DFT results

crystal & case & functional & remark & result \\
\hline
amorphous Si40O70 (SiOₓ, x = 1.75) & reaction Si-O + HCl → Si-Cl + H-O of one molecule with one Si-O bond, at one 1.62 Å bond picked as typical, with the attacked Si bonded to 3 O and 1 Si, and the leaving O to 2 Si at an angle of 156° to the bond, with the molecule beside it, before it reacts & r2SCAN+rVV10 & the glass is a bond-switching model & distance from the attacked Si to the leaving O 1.62 Å; distance from the attacked Si to the molecule's Cl 3.53 Å; distance from the molecule's Cl to the transferred H 1.28 Å; distance from the leaving O to the transferred H 2.52 Å \\
Al2O3 film on (0001)-oriented 4H-SiC & O atom (bonded to 2 Al at 1.71 to 1.77 Å with an angle of 111°; 4.7 Å from the defect's centre; 3.1 Å into the amorphous Al2O3 from the interface at the Si face (0001) of 4H-SiC) at interstitial H (charge -1; 2.9 Å into the amorphous Al2O3 from the interface at the Si face (0001) of 4H-SiC) in a stack & DFT-HSE06 & one small model of the interface; includes a wider rearrangement of the stack & intrinsic-atomic-orbital (IAO) charge of O (ground state) -0.94 e \\